Simulation summary

Zr3C2 [R-3c], (0001) surface, 10.7 Å film by r2SCAN meta-GGA → surface energy σ 1.16 J/m2
trigonal In2GaB3N3P3 [P31m], neutral interstitial B, 36-atom cell, from the pure elements by optB88-vdW (remark: doubtful: it includes the strain energy of another functional's geometry) → E_f 3.01 eV
monoclinic In6As5Sb [Cm] by DFT (PBEsol) → a 7.524 angstrom, unit-cell parameter b 13.05 angstrom, unit-cell edge length c 7.529 angstrom, theoretical density 5.648 g/cc, mean distance to the closest neighbouring atom 2.642 angstrom, conventional unit-cell parameter β 109.4 deg
ZnO [R3m], neutral Zn vacancy, under +1% of biaxial strain in the (111) plane, 32-atom cell, O-rich by DFT (PBE) → E_f 2.43 eV
Ni4Bi3AsP4 [P1] by DFT (PBEsol) → theoretical density 8.693 g/cc, mean distance to the closest neighbouring atom 2.350 angstrom, a 5.812 angstrom, unit-cell parameter b 5.880 angstrom, unit-cell edge length c 5.935 angstrom, avg. distance from As to its 4 NNs 2.505 angstrom
ScAlN2 [Pna21], (010) surface, 13.7 Å film by HSE06 hybrid DFT → calculated bandgap 3.67 eV
(010) monoclinic BeCd4Se2Te3 surface [Cm], 6.5 Å film by DFT (PBEsol) → EA 3.82 eV
(11-20) trigonal InGaSb2 surface [P3m1], 6.8 Å film by SCAN → VBM depth below vacuum 5.05 eV